First-principles data

compound; case; functional; remark; result
copper interstitial in amorphous Ti₄₇N₃₃O₂₀; initial guess: largest voids, structure relaxed, mean across sites; RPBE on r2SCAN geometries; "the same calculation in r2SCAN missed its lab check; a learned potential made the glass; the glass settled further at some sites; single hops understate the barrier to diffusion"; "energy barrier of the most facile single hop 0.72 eV; insertion energy at the transition state of the easiest hop, with respect to bulk Cu 2.50 eV"
aluminum interstitial in amorphous Ti₄₂Si₈N₅₀; initial guess: largest voids, structure relaxed, mean across sites; PBEsol on r2SCAN geometries; "the same calculation in r2SCAN missed its lab check; a learned potential made the glass; single hops understate the barrier to diffusion"; "energy barrier of the most facile single hop 1.25 eV; insertion energy at the transition state of the easiest hop, with respect to bulk Al 0.67 eV"
rhenium interstitial in amorphous TaN; initial guess: largest voids, structure relaxed, mean across sites; RPBE on r2SCAN geometries; "the same calculation in r2SCAN missed its lab check; a learned potential made the glass; the glass settled further at some sites; single hops understate the barrier to diffusion"; "energy barrier of the most facile single hop 1.84 eV; insertion energy at the transition state of the easiest hop, with respect to bulk Re 3.33 eV"
an extra La atom in amorphous W2N; relaxed from the largest voids, mean over sites; PBEsol on r2SCAN geometries; "the same calculation in r2SCAN missed its lab check; a learned potential made the glass; other atoms move most in some hops; single hops understate the barrier to diffusion"; "energy barrier of the most facile single hop 3.35 eV; insertion energy at the transition state of the easiest hop, with respect to bulk La 1.77 eV"
an extra W atom in amorphous Ti37Al27C36; relaxed from the largest voids, mean over sites; PBEsol on r2SCAN geometries; "the same calculation in r2SCAN missed its lab check; a learned potential made the glass; other atoms move most in some hops; single hops understate the barrier to diffusion"; "energy barrier of the most facile single hop 1.30 eV; insertion energy at the transition state of the easiest hop, with respect to bulk W 1.96 eV"
titanium interstitial in amorphous Ti₄₂C₁₇N₄₁; initial guess: largest voids, structure relaxed, mean across sites; PBEsol on r2SCAN geometries; "the same calculation in r2SCAN missed its lab check; a learned potential made the glass; single hops understate the barrier to diffusion"; "energy barrier of the most facile single hop 1.45 eV; insertion energy at the transition state of the easiest hop, with respect to bulk Ti -1.07 eV"
molybdenum interstitial in amorphous W₂N; initial guess: largest voids, structure relaxed, mean across sites; RPBE on r2SCAN geometries; "the same calculation in r2SCAN missed its lab check; a learned potential made the glass; the glass settled further at some sites; some hops end in hardly any well; single hops understate the barrier to diffusion"; "energy barrier of the most facile single hop 1.07 eV; insertion energy at the transition state of the easiest hop, with respect to bulk Mo 1.73 eV"
an extra Mo atom in amorphous Ni55W45; relaxed from the largest voids, mean over sites; RPBE on r2SCAN geometries; "the same calculation in r2SCAN missed its lab check; a learned potential made the glass; other atoms move most in some hops; single hops understate the barrier to diffusion"; energy barrier of the most facile single hop 2.02 eV
platinum interstitial in amorphous Ta₂N; initial guess: largest voids, structure relaxed, mean across sites; RPBE on r2SCAN geometries; "the same calculation in r2SCAN missed its lab check; a learned potential made the glass; other atoms move most in some hops; some hops don't start from their lowest state; single hops understate the barrier to diffusion"; "energy barrier of the most facile single hop 1.97 eV; insertion energy at the transition state of the easiest hop, with respect to bulk Pt 1.03 eV"
hafnium interstitial in amorphous Ta₄N₅; initial guess: largest voids, structure relaxed, mean across sites; PBEsol on r2SCAN geometries; "the same calculation in r2SCAN missed its lab check; a learned potential made the glass; the glass settled further at some sites; some hops don't start from their lowest state; some hops end in hardly any well; single hops understate the barrier to diffusion"; "energy barrier of the most facile single hop 1.86 eV; insertion energy at the transition state of the easiest hop, with respect to bulk Hf 0.18 eV"
lithium interstitial in amorphous Ta₅₀Si₂₀N₃₀; initial guess: largest voids, structure relaxed, mean across sites; PBEsol on r2SCAN geometries; "the same calculation in r2SCAN missed its lab check; a learned potential made the glass; single hops understate the barrier to diffusion"; "energy barrier of the most facile single hop 1.18 eV; insertion energy at the transition state of the easiest hop, with respect to bulk Li 1.07 eV"
zirconium interstitial in amorphous Ti₃₇Al₂₇C₃₆; initial guess: largest voids, structure relaxed, mean across sites; RPBE on r2SCAN geometries; "the same calculation in r2SCAN missed its lab check; a learned potential made the glass; the glass settled further at some sites; single hops understate the barrier to diffusion"; "energy barrier of the most facile single hop 1.37 eV; insertion energy at the transition state of the easiest hop, with respect to bulk Zr 0.63 eV"
rhodium interstitial in amorphous Ta₂N; initial guess: largest voids, structure relaxed, mean across sites; r2SCAN; "this method missed its lab check; a learned potential made the glass; other atoms move most in some hops; single hops understate the barrier to diffusion"; "energy barrier of the most facile single hop 1.67 eV; insertion energy at the transition state of the easiest hop, with respect to bulk Rh 0.91 eV"
tungsten interstitial in amorphous TiSi; initial guess: largest voids, structure relaxed, mean across sites; PBEsol on r2SCAN geometries; "the same calculation in r2SCAN missed its lab check; a learned potential made the glass; single hops understate the barrier to diffusion"; "energy barrier of the most facile single hop 1.65 eV; insertion energy at the transition state of the easiest hop, with respect to bulk W 2.07 eV"
titanium interstitial in amorphous TaC; initial guess: largest voids, structure relaxed, mean across sites; PBEsol on r2SCAN geometries; "the same calculation in r2SCAN missed its lab check; a learned potential made the glass; the glass settled further at some sites; other atoms move most in some hops; single hops understate the barrier to diffusion"; "energy barrier of the most facile single hop 2.36 eV; insertion energy at the transition state of the easiest hop, with respect to bulk Ti -0.21 eV"
gold interstitial in amorphous TaC; initial guess: largest voids, structure relaxed, mean across sites; PBEsol on r2SCAN geometries; "the same calculation in r2SCAN missed its lab check; a learned potential made the glass; the glass settled further at some sites; single hops understate the barrier to diffusion"; "energy barrier of the most facile single hop 1.61 eV; insertion energy at the transition state of the easiest hop, with respect to bulk Au 1.86 eV"